Calculated properties

Task: estimate the r2SCAN result for ZnO [P63mc] (wurtzite structure, in tension along [2-1-13], other stresses relaxed).
Answer: length of the most stretched Zn–O bond at 12.5% tensile strain 2.020 angstrom, length of the most stretched Zn–O bond at 15% tensile strain 2.036 angstrom, length of the most stretched Zn–O bond at 17.5% tensile strain 2.056 angstrom, length of the most stretched Zn–O bond at 19% tensile strain 2.066 angstrom, length of the most stretched Zn–O bond at 19.6% tensile strain 2.071 angstrom and length of the most stretched Zn–O bond at 20% tensile strain 2.075 angstrom